Simulation summary

O-vacancy defect near the interface between HfO2 and Si(001), 0.3 Å into the amorphous HfO2 from interface 1, the upper (001) face of Si against HfO2, at a site bonded to 1 Hf + 2 Si by r2SCAN (remark: one site in one model; one charge is only metastable; a lower structure may be missing; the same calculation in HSE06 missed its lab check) -> +2/+1 trap level above the silicon valence band edge -0.17 eV
a single Cu adatom at an A step (with a square microfacet), with Ru in every second site of its edge, of Cu(111) by PBEsol (remark: the added element's arrangement is assumed) -> shortest distance to an Cu atom at the bottom of the step 2.37 Å, net Bader charge at the bottom of the step 0.03 e, absolute Hirshfeld spin moment at the foot of the step 0.00 μB
rutile cell of 16 TiO2 formula units with 2 Ti replaced with Al and 1 O atom removed, lowest arrangement found, (110) film clamped to the lattice of RuO2, space group Cm, the ideal rutile cell's axes a ≤ b by LDA (remark: the same calculation in PBEsol on the r2SCAN+rVV10 structure missed its lab check; the rutile cell can't hold a distortion that may lower it; for one orientation of the dopants) -> electronic dielectric constant along a 6.41, high-frequency dielectric constant along b 6.41, ε^∞_cc 7.18
the reaction AlCpCl* → Al(Cp)* + Cl* on Al-terminated Al3Ti(110) by harmonic transition-state theory on r2SCAN+rVV10//rev-vdW-DF2 (remark: the same calculation in rev-vdW-DF2 missed its lab check on barriers) -> log10 of the forward rate constant in s⁻¹ at 200 °C 9.8, log10 of the forward rate constant in s⁻¹ at 300 °C 10.3, log10 of the forward rate constant in s⁻¹ at 400 °C 10.6, log10 of the backward rate constant in site⁻¹ s⁻¹ at 300 °C and unit coverages 11.6
amorphous WO3 with 4.1 OH per nm² (a model of tungsten's native oxide), MoO2Br2 adsorbed, 1.46 nm² cell by transition-state theory on rev-vdW-DF2//r2SCAN+rVV10 (remark: not checked against measurements; one patch of a glass that a learned potential made) -> activation energy for molecular desorption from the Arrhenius equation at 250 °C 0.47 eV, log10 of the molecular desorption rate constant in s⁻¹ at 150 °C 11.6, log10 of the molecular desorption rate constant in s⁻¹ at 250 °C 12.7
A-type lanthanum oxide, O vacancy (V_O), charge -1, spin 1/2, on the O site with 6 La at a mean 2.73 Å, about C3v symmetry, nucleus: La with 6 O at 2.34 to 2.73 Å, 6.13 Å from the atom with the most spin, mean of 3 alike by PBEsol on HSE06 geometries (remark: hardly checked against measurements for such a metal; this charge is never the stable one; the defect's images may have set the spin's place; the orbital term is left out, and may be large; the isotropic part lacks core polarization) -> isotropic hyperfine constant a_iso of ¹³⁹La -6.39 MHz, anisotropic HF constant b of ¹³⁹La (defined by A∥ = a + 2b) -0.58 MHz
OH-terminated α-cristobalite SiO2(101), 4.9 single SiOH/nm², reaction O-SiMe3* + O3 → O-SiMe2(CH2-OOOH)* (oxidant's insertion; following O-H* + SiMe3(NMe2) → O-SiMe3* + HNMe2; the grafted Si is bonded to one O of the surface), 1.63 nm² cell by transition-state theory on HSE06-D3(BJ)//r2SCAN+rVV10 (remark: not checked against measurements; a spin crossing wasn't calculated; one determinant describes ozone poorly) -> decadic logarithm of the rate per available site in 1/s, from the gas phase over the barrier, at 1 Torr and 100 °C -3.6, decadic logarithm of the rate per available site in 1/s, from the gas phase over the barrier, at 1 Torr and 200 °C -2.3, decadic logarithm of the rate per available site in 1/s, from the gas phase over the barrier, at 1 Torr and 300 °C -1.4, decadic logarithm of the rate per available site in 1/s, from the gas phase over the barrier, at 1 Torr and 400 °C -0.8, log10[k(100 °C)/s⁻¹], starting from the adsorbed state 3.7, log10[k(200 °C)/s⁻¹], starting from the adsorbed state 5.5
adlayer of NiCp on Ni(111), 1.32 nm² cell by optB88-vdW//rev-vdW-DF2 (remark: not checked against measurements) -> E_f per adsorbate at 0.8 nm⁻² (average, referenced to Ni(s), CH4(g) and H2(g)) 5.13 eV, E_f per adsorbate at 1.5 nm⁻² (average, referenced to Ni(s), CH4(g) and H2(g)) 5.13 eV, E_f per adsorbate at 3.0 nm⁻² (average, referenced to Ni(s), CH4(g) and H2(g)) 5.11 eV, E_f per adsorbate at 3.8 nm⁻² (average, referenced to Ni(s), CH4(g) and H2(g)) 5.37 eV, E_f per adsorbate at 4.5 nm⁻² (average, referenced to Ni(s), CH4(g) and H2(g)) 5.64 eV, E_f per adsorbate at 5.3 nm⁻² (average, referenced to Ni(s), CH4(g) and H2(g)) 5.87 eV